First-principles data

Compound  Space group  Case  Method  Remark  Result
gaseous TaCl5  -  -  PBE0-D3(BJ)  -  permanent dipole moment 0.01 D; highest occupied molecular orbital eigenvalue, ε_HOMO -9.15 eV; calculated HOMO/LUMO gap, ΔEH-L 5.49 eV; zero-point correction 17.2 kJ mol⁻¹; standard molar entropy at 298 K 399 J/(mol K); calculated harmonic wavenumber of the strongest IR absorption band 409 cm^-1
formation of the GeF⁺/Cl⁻ ion pair in electron collisions with free GeFCl molecules  -  -  B2GP-PLYP-D3(BJ)//ωB97X-D3(BJ)  not checked against measurements  thermodynamic threshold (T = 0 K) 8.15 eV
4H-SiC  P63mc  F on C's site next to a vacancy of Si, 4H polytype, charge -2, spin 1/2, on the hexagonal site of Si and the quasi-cubic site of C, about C1 symmetry, nucleus: F with 1 Si at 1.63 Å, part of the defect, 2.75 Å from the atom with the most spin  hybrid DFT (HSE06)  in a test radical the isotropic part was over 25% off the all-electron value  ¹⁹F isotropic hfc constant 35.8 MHz; anisotropic ¹⁹F hyperfine constant b (A∥ = a + 2b) 13.0 MHz
CuAu-type As2GaIn  -  beryllium in an interstitial position (Be_i), an ordered alloy, in the lowest form on its migration path  DFT (r2SCAN)  a rival form or path lies close; not checked against measurements  ΔV_rel (q = +2, EF = EV) 11.9 Å³; defect relaxation volume in charge state +2 at EF = E_CBM 42.7 Å³
gaseous ZrOBr2  -  name: dibromooxozirconium  binary-encounter-Bethe (BEB) theory on Hartree-Fock orbitals with an ωB97M-V threshold  not checked against measurements; Hartree-Fock's electronic state may differ from DFT's  total electron-impact ionization cross section Q_ion(100 eV) 12.2 Å²; total electron-impact ionization cross section Q_ion(200 eV) 9.54 Å²; total electron-impact ionization cross section Q_ion(500 eV) 5.55 Å²; total electron-impact ionization cross section Q_ion(1000 eV) 3.35 Å²
polar orthorhombic (Pca21) HfO2 with Ca on 3.12% of the cation sites and compensating vacancies on 1.56% of the O sites  -  (111) film at +1% biaxial strain, one quasi-random Hf31CaO63 cell, single domain, axis 1 the long one and 3 along the polarization as counted from fluorite  DFT-LDA  not checked against measurements  piezoelectric charge constant d33,f of a clamped film, perpendicular to the film plane -0.81 pm/V
HCOO-covered Mo(111)  -  1.2 nm² cell  rev-vdW-DF2  lies above a mixture of thinner and denser layers in rev-vdW-DF2  E_f/adsorbate (mean) at 10.0 per nm², gas references H2O, CH4 and H2 0.74 eV
wurtzite AlN with Zn on 8.33% of the cation sites and Hf on 8.33% of the cation sites  -  stress-free, one quasi-random Al40Zn4Hf4N48 cell, lowest unconstrained path found for polarization reversal in 48 formula units  r2SCAN+rVV10  not checked against measurements  switching barrier Eb 83.5 meV per formula unit